First-principles data

Task: estimate the AMSET without the carriers' screening of phonons (r2SCAN's bands fitted to HSE06's, with spin-orbit coupling) result for Ga2Te5 (space group Pnnm).
Answer: hole mobility at 600 K (AMSET) 7 cm²/(V s), AMSET power factor S²σ at optimal hole doping at 600 K 8.9 μW/(cm K²), thermoelectric power from AMSET for 10¹⁹ holes/cm³ at 600 K 446 μV/K, peak p-type ZT at 600 K with an assumed lattice thermal conductivity 0.40, hole drift mobility along the second-best axis at T = 600 K from AMSET 7 cm²/(V s) and Fröhlich scattering rate for holes in the pristine material at 600 K 221.7 per ps

Task: estimate the AMSET without the carriers' screening of phonons (r2SCAN's bands fitted to HSE06's, with spin-orbit coupling) result for ordered Mg<sub>0.5</sub>Zn<sub>0.5</sub>Sb (space group No. 29) (temperature: 600, bands: hse06, carriers: holes, doping: 19).
Answer: hole mobility at 600 K (AMSET) 83 cm²/(V s), hole drift mobility along the second-best axis at T = 600 K from AMSET 55 cm²/(V s), fraction of hole scattering due to polar phonons in the pure crystal at 600 K 95 %, Fröhlich scattering rate for holes in the pristine material at 600 K 58.5 per ps, μ<sub>p</sub> from AMSET at 600 K and 10¹⁹ holes/cm³ 71 cm²/(V s) and σ (p = 10¹⁹ cm⁻³, 600 K, AMSET) 114 S/cm

Task: estimate the AMSET without the carriers' screening of phonons (r2SCAN's bands fitted to HSE06's, with spin-orbit coupling) result for ilmenite-type CuVO<sub>3</sub> (space group No. 148).
Answer: hole mobility at 600 K (AMSET) 1 cm²/(V s), AMSET power factor S²σ at optimal hole doping at 600 K 9.2 μW/(cm K²), thermoelectric power from AMSET for 10¹⁹ holes/cm³ at 600 K 637 μV/K, peak p-type ZT at 600 K with an assumed lattice thermal conductivity 0.50, hole drift mobility along the second-best axis at T = 600 K from AMSET 1 cm²/(V s) and Fröhlich scattering rate for holes in the pristine material at 600 K 157.7 per ps

Task: estimate the AMSET without the carriers' screening of phonons (r2SCAN's bands fitted to HSE06's, with spin-orbit coupling) result for In<sub>4</sub>S<sub>3</sub> (space group No. 58) (temperature: 600, bands: hse06, carriers: holes, doping: 19).
Answer: hole mobility at 600 K (AMSET) 14 cm²/(V s), hole drift mobility along the second-best axis at T = 600 K from AMSET 12 cm²/(V s), fraction of hole scattering due to polar phonons in the pure crystal at 600 K 94 %, Fröhlich scattering rate for holes in the pristine material at 600 K 231.0 per ps, μ<sub>p</sub> from AMSET at 600 K and 10¹⁹ holes/cm³ 13 cm²/(V s) and σ (p = 10¹⁹ cm⁻³, 600 K, AMSET) 20 S/cm

Q: What does AMSET without the carriers' screening of phonons (r2SCAN's bands fitted to HSE06's, with spin-orbit coupling) give for Ba4BiNSe (space group I4mm) (temperature: 600, bands: hse06, carriers: holes, doping: 19)?
A: The hole mobility at 600 K (AMSET) is 11 cm²/(V s), the hole drift mobility along the second-best axis at T = 600 K from AMSET is 16 cm²/(V s), the fraction of hole scattering due to polar phonons in the pure crystal at 600 K is 97 %, the Fröhlich scattering rate for holes in the pristine material at 600 K is 314.3 per ps, the μ<sub>p</sub> from AMSET at 600 K and 10¹⁹ holes/cm³ is 11 cm²/(V s) and the σ (p = 10¹⁹ cm⁻³, 600 K, AMSET) is 17 S/cm.

Q: What does AMSET without the carriers' screening of phonons (r2SCAN's bands fitted to HSE06's, with spin-orbit coupling) give for CuAu<sub>2</sub>TaTe<sub>4</sub> (space group No. 111) (temperature: 600, bands: hse06, carriers: holes, doping: 19)?
A: The hole mobility at 600 K (AMSET) is 128 cm²/(V s), the hole drift mobility along the second-best axis at T = 600 K from AMSET is 180 cm²/(V s), the fraction of hole scattering due to polar phonons in the pure crystal at 600 K is 90 %, the Fröhlich scattering rate for holes in the pristine material at 600 K is 29.0 per ps, the μ<sub>p</sub> from AMSET at 600 K and 10¹⁹ holes/cm³ is 81 cm²/(V s) and the σ (p = 10¹⁹ cm⁻³, 600 K, AMSET) is 130 S/cm.

Task: estimate the AMSET without the carriers' screening of phonons (r2SCAN's bands fitted to HSE06's, with spin-orbit coupling) result for Sc2S3 (space group Fddd).
Answer: hole mobility at 600 K (AMSET) 9 cm²/(V s), AMSET power factor S²σ at optimal hole doping at 600 K 7.4 μW/(cm K²), thermoelectric power from AMSET for 10¹⁹ holes/cm³ at 600 K 394 μV/K, peak p-type ZT at 600 K with an assumed lattice thermal conductivity 0.32, hole drift mobility along the second-best axis at T = 600 K from AMSET 9 cm²/(V s) and Fröhlich scattering rate for holes in the pristine material at 600 K 216.9 per ps

Task: estimate the AMSET without the carriers' screening of phonons (r2SCAN's bands fitted to HSE06's, with spin-orbit coupling) result for ordered Mg<sub>0.2</sub>Cd<sub>0.8</sub>Se (space group No. 82).
Answer: hole mobility at 600 K (AMSET) 9 cm²/(V s), AMSET power factor S²σ at optimal hole doping at 600 K 8.1 μW/(cm K²), thermoelectric power from AMSET for 10¹⁹ holes/cm³ at 600 K 426 μV/K, peak p-type ZT at 600 K with an assumed lattice thermal conductivity 0.37, hole drift mobility along the second-best axis at T = 600 K from AMSET 9 cm²/(V s) and Fröhlich scattering rate for holes in the pristine material at 600 K 200.9 per ps

Q: What does AMSET without the carriers' screening of phonons (r2SCAN's bands fitted to HSE06's, with spin-orbit coupling) give for chalcopyrite MgSnSb<sub>2</sub> (temperature: 600, bands: hse06, carriers: holes, doping: 19)?
A: The hole mobility at 600 K (AMSET) is 116 cm²/(V s), the hole drift mobility along the second-best axis at T = 600 K from AMSET is 110 cm²/(V s), the fraction of hole scattering due to polar phonons in the pure crystal at 600 K is 86 %, the Fröhlich scattering rate for holes in the pristine material at 600 K is 30.3 per ps, the μ<sub>p</sub> from AMSET at 600 K and 10¹⁹ holes/cm³ is 79 cm²/(V s) and the σ (p = 10¹⁹ cm⁻³, 600 K, AMSET) is 127 S/cm.

Task: estimate the AMSET without the carriers' screening of phonons (r2SCAN's bands fitted to HSE06's, with spin-orbit coupling) result for In<sub>5</sub>As<sub>3</sub>Se<sub>3</sub> (space group No. 25).
Answer: hole mobility at 600 K (AMSET) 7 cm²/(V s), AMSET power factor S²σ at optimal hole doping at 600 K 7.3 μW/(cm K²), thermoelectric power from AMSET for 10¹⁹ holes/cm³ at 600 K 436 μV/K, peak p-type ZT at 600 K with an assumed lattice thermal conductivity 0.32, hole drift mobility along the second-best axis at T = 600 K from AMSET 3 cm²/(V s) and Fröhlich scattering rate for holes in the pristine material at 600 K 211.1 per ps

Q: What does AMSET without the carriers' screening of phonons (r2SCAN's bands fitted to HSE06's, with spin-orbit coupling) give for Ag2ZnSiTe4 (space group I-4) (temperature: 600, bands: hse06, carriers: holes, doping: 19)?
A: The hole mobility at 600 K (AMSET) is 45 cm²/(V s), the hole drift mobility along the second-best axis at T = 600 K from AMSET is 43 cm²/(V s), the fraction of hole scattering due to polar phonons in the pure crystal at 600 K is 91 %, the Fröhlich scattering rate for holes in the pristine material at 600 K is 65.1 per ps, the μ<sub>p</sub> from AMSET at 600 K and 10¹⁹ holes/cm³ is 34 cm²/(V s) and the σ (p = 10¹⁹ cm⁻³, 600 K, AMSET) is 54 S/cm.

Q: What does AMSET without the carriers' screening of phonons (r2SCAN's bands fitted to HSE06's, with spin-orbit coupling) give for Cu3Au3Nb2Se8 (space group R3m) (temperature: 600, bands: hse06, carriers: holes, doping: 19)?
A: The hole mobility at 600 K (AMSET) is 47 cm²/(V s), the hole drift mobility along the second-best axis at T = 600 K from AMSET is 51 cm²/(V s), the fraction of hole scattering due to polar phonons in the pure crystal at 600 K is 89 %, the Fröhlich scattering rate for holes in the pristine material at 600 K is 40.9 per ps, the μ<sub>p</sub> from AMSET at 600 K and 10¹⁹ holes/cm³ is 28 cm²/(V s) and the σ (p = 10¹⁹ cm⁻³, 600 K, AMSET) is 45 S/cm.